* diffusion of the O vacancy along the Σ3 (112)[1-10] symmetric tilt grain boundary in rock-salt MgO, charge 0: r²SCAN (remark: this method missed its lab check; not relaxed in its magnetic state) migration barrier in the easiest direction minus the bulk's -1.89 eV, migration barrier in the easiest direction minus the bulk's, plus the segregation energy -2.70 eV
* the reaction HCOOH* → HCO* + OH* on Ir(111) precovered with 1.9 (MeCp) per nm², 1.61 nm² cell: optB88-vdW//rev-vdW-DF2 (remark: the same calculation in rev-vdW-DF2 missed its lab check on clean surfaces' barriers) activation barrier from the adsorbed reactant 0.31 eV, reverse activation barrier from the separately adsorbed products 0.33 eV
* bare TiN(100) surface, one impact of a neutral 5 eV H atom, incident along the normal, on a line that passes 1.08 Å from N at the top and 1.12 Å from Ti 0.2 Å below the top, slab at 0 K, at the moment of the greatest force on the projectile: PBEsol on r2SCAN geometries (remark: not checked against measurements; one trajectory, not a mean; leaves out the loss to the electrons, which may be larger) potential energy (relative to the slab at rest and the projectile far away) 3.55 eV
* cubic diamond (carbon), V_C–Sn_C complex, in its lowest form at each charge: HSE lowest principal value of the elastic dipole (positive if it expands the crystal) (charge -2, Fermi level at the valence band top) 2.1 eV, middle principal value of the elastic dipole (positive if it expands the crystal) (charge -2, Fermi level at the valence band top) 48.9 eV, highest principal value of the elastic dipole (positive if it expands the crystal) (charge -2, Fermi level at the valence band top) 48.9 eV
* β-Si3N4(0001) with NH2 at 6.0 × 10¹⁴ cm⁻² and NH at 6.0 × 10¹⁴ cm⁻², reaction N-H* + N-Al(NH2)2* → (N)2Al(NH2)* + NH3 (condensation; following N-H* + AlMe3 → N-AlMe2* + CH4 and then N-AlMe2* + NH3 → N-AlMe(NH2)* + CH4 and then N-AlMe(NH2)* + NH3 → N-Al(NH2)2* + CH4; the grafted Al is bonded to one N and two NH2 of the surface), 1.50 nm² cell: r2SCAN+rVV10 theoretical gap of the thin slab with its surface states (before the step) 3.64 eV, theoretical gap of the thin slab with its surface states (at the transition state) 3.39 eV, theoretical gap of the thin slab with its surface states (after the step, with any gaseous product gone) 3.43 eV
* dissociation of adsorbed (CH3)3CNH2 into adsorbed CH3C(CH2)(CH3)NH2 and H on C2H5-precovered Ru(0001) (4.9 C2H5 per nm²), 1.02 nm² cell: harmonic transition-state theory on RPBE//rev-vdW-DF2 (remark: the layer rearranges into a higher form than its reference, and a lower one may exist; the layer has a lower arrangement that the search missed; the search may have missed a lower arrangement of the layer; may be too fast, as any rise to the separated fragments isn't counted; the reactant is unbound in this method, so this means little) log10 of the forward rate constant in s⁻¹ (200 °C) 2.6, log10 of the forward rate constant in s⁻¹ (300 °C) 4.3, log10 of the forward rate constant in s⁻¹ (400 °C) 5.5
* diamond cubic elemental silicon (space group #227), Si_i–Sb_Si complex, net spin 1 μB at charge 0 and 0 μB at charge -1: r²SCAN (remark: it has rearranged away from the named sites; such values missed their lab check) relaxation energy (charge 0, from the geometry of charge -1) 0.03 eV, Huang Rhys factor (charge 0, from the geometry of charge -1) 1.9, effective phonon energy (charge 0, along the 0/-1 configuration coordinate) 18 meV, relaxation energy (charge -1, from the geometry of charge 0) 0.03 eV, Huang Rhys factor (charge -1, from the geometry of charge 0) 1.9, effective phonon energy (charge -1, along the 0/-1 configuration coordinate) 18 meV
* amorphous In-Ga oxide (In:Ga = 3:1), O atom (bonded to 2 In and 1 Ga; 3.73 Å from the defect) at an O vacancy (charge 0; the missing O was bonded to 4 In; nearest metals In at 1.8 Å, In at 2.0 Å, In at 2.4 Å, In at 2.6 Å and In at 3.3 Å): r²SCAN (remark: such values missed their lab check; a learned potential made the glass; it may ionize in a larger cell) quadrupole coupling C_Q of ¹⁷O 5.26 MHz, field-gradient asymmetry η 0.57